Simulation summary

Cadmium replacing gallium in Sc3GaCN (P-3m1) (1 in 6) was studied in SevenNet-l3i5 (machine-learned potential), where its energy of substitution equals 0.2 eV.
Within LDA, carbon replacing nitrogen in KTaN2 (I-42d) (1 in 16) is found to have a total spin magnetic moment of the cell of 1 μB and a maximum site-projected spin moment of 0.555 μB.
Within HSE12s, a (11-20)-oriented slab of Fe6Co (about 10 Å thick ({321} on the underlying cubic axes), with Mn for the outermost Fe) is found to have a net magnetic moment μ of 3.0 μ_B/atom.
Sulfur replacing arsenic (site 2 of 3) in In6As5Sb (P-1) (1 in 10) was studied in LDA (remark: doubtful: it includes the strain energy of another functional's geometry), where its energy of substitution equals -1.2 eV.
The (100) facet of CaAg2Ge2 (I4/mmm) (8.6 Å film) was studied in r2SCAN+rVV10, where its calculated band gap equals 0.0 eV.
A neutral arsenic vacancy defect (site 2 of 2) in Ti2As (P31m) (54-atom cell) was studied in HSE06, where its DOS near EF (about ±0.4 eV) equals 0.543 states/eV per atom.
Within N12, the (11-20) facet of Ti4InGeC2 (P-6m2) (6.2 Å film) (remark: doubtful: it includes the strain energy of another functional's geometry) is found to have an E_surf of 2.4 J m-2.
The (0001) facet of VAu3 (P6_3/mmc) (9.2 Å film) was studied in MS-PBEl (remark: not the ground state), where its DOS near EF (about ±0.2 eV) equals 0.737 states/eV per atom, its spin polarisation of the electronic states near the Fermi level equals 49.89 % and its maximum site-projected spin moment equals 2.529 μB.
Within PBEsol, the (11-20) facet of CsLiTlBi (R3m) (7.3 Å film) is found to have an ionisation energy of 3.2 eV.
Zn substituting for Pt in Sr2PtPd3 (R-3m) (1 in 4) was studied in BEEF-vdW, where its DOS near EF (about ±0.4 eV) equals 0.436 states/eV per atom.
The (100) surface of Nb4Mo (I4/m) (10.9 Å film) was studied in HSE06, where its DOS near EF (about ±0.2 eV) equals 0.849 states/eV per atom.
The (010) facet of YWO4 (C2/c) (16.4 Å film) was studied in LDA, where its E_vac − EF equals 3.8 eV.
Within r2SCAN+D3(BJ), As2S2O (C2) (remark: doubtful: it relaxed to a cell whose proportions differ from the given one's by over 8%) is found to have an electron effective mass of 0.50 m_e.
LuSeO3F (P2_1/m) was studied in HISS, where its calculated minimum vertical band gap equals 6.305 eV.
Within r2SCAN, CoPt8 (I4/mmm) is found to have a bulk modulus of 259 GPa.
ordered Hg0.5Zn0.5Se (P-4m2) was studied in HSE06, where its unit-cell parameter a equals 4.179 Å and its c lattice constant equals 5.980 Å.
Within r2SCAN, bismuth replacing gallium in Mn2CoGa (F-43m) (1 in 8) (remark: doubtful: the run may have ended in a false, metastable or unconverged electronic or spin state) is found to have a unit-cell parameter a of 5.960 Å, a doped-site bond distance d_avg, averaged over the 8 nearest neighbours of 2.689 Å and a change in cell volume per atom of 3.473 %.
The (10-10) facet of Fe5Sn (P-3m1) (14.2 Å film) was studied in SOGGA, where its net magnetic moment μ equals 2.1 μ_B/atom.
Within r2SCAN, a neutral gallium vacancy defect in gallium(III) nitride (P4_2/mnm) (32-atom cell) is found to have a total spin magnetic moment of the cell of 3 μB and a maximum site-projected spin moment of 0.590 μB.
AgCu2Al2 (P4/mbm) was studied in vdW-DF2, where its DOS near EF (about ±0.4 eV) equals 0.268 states/eV per atom.
Within r2SCAN, the (100) facet of Cs2PdHgCl6 (I4/mmm) (14.8 Å film) is found to have an ionisation energy of 6.2 eV.
Within r2SCAN, the (10-10) facet of BaTaSe3 (P6_3/mmc) (12.3 Å film) is found to have an E_surf of 0.2 J m-2.
Within MS-B86bl, an atomically thin sheet of SnPt3S2Se6 (Pm) (2 layers) is found to have a calculated minimum vertical band gap of 1.146 eV.
Within rMS-RPBEl, the (010) surface of Rb2LiAs (Cmcm) (8.2 Å film) (remark: doubtful: it includes the strain energy of another functional's geometry) is found to have an E_surf of 0.3 J m-2.
Within LDA, Sr2AgB2S6 (C2/m) is found to have a DOS near EF (about ±0.4 eV) of 0.175 states/eV per atom.
A neutral La interstitial in La2Te5 (Cmcm) (28-atom cell, La-rich) was studied in rMS-RPBEl (remark: doubtful: it includes the strain energy of another functional's geometry), where its E_f equals 1.9 eV.
A neutral arsenic vacancy defect (site 4 of 4) in Al3As2Sb (Pm) (48-atom cell, from the pure elements) was studied in r2SCAN+D3(BJ)-ATM (remark: doubtful: it includes the strain energy of another functional's geometry), where its E_f equals 4.5 eV.
GaAl4NAs4 (Cm) was studied in SevenNet-l3i5 (machine-learned potential), where its bulk modulus equals 75 GPa.
Within PBEsol, the (001) surface of K2Pd3Te4 (Fmmm) (13.5 Å film) is found to have an electron affinity (EA) of 3.1 eV.
Within PBEsol, Ta2W2VC5 (I4/mmm) is found to have a C33 of 745.1 GPa, a C44 of 168.1 GPa, a ν_VRH of 0.250, a longitudinal sound speed in the polycrystalline material of 6.840 km s⁻¹, a vt (polycrystal) of 3.948 km s⁻¹ and a Debye characteristic temperature from elastic data of 600.1 K.
Within HSE06, the (10-10) facet of MgScS2 (R-3m) (10.4 Å film) (remark: doubtful: it includes the strain energy of another functional's geometry) is found to have an E_surf of 0.8 J m-2.
Within PET-MAD-S 1.6 (machine-learned potential), Zn2SnAs3 (Cc) (remark: without LO-TO splitting) is found to have a maximum zone-center phonon frequency (no LO-TO splitting) of 231 cm⁻¹.